Ta2TiC3(10-10) slab in P-3m1, trigonal, slab thickness = 5.4 Å
functional: DFT-PBEsol
average nearest-neighbor distance ⟨d_NN⟩: 2.018 Å
vertical distance between the film's topmost and bottommost nuclei: 4.192 Å
minimum interatomic distance: 1.998 Å

orthorhombic CsPbBr3 in Pnma, (010) surface, 7.0 Å film
functional: PBEsol+D3
E_surf: 0.3 J/m^2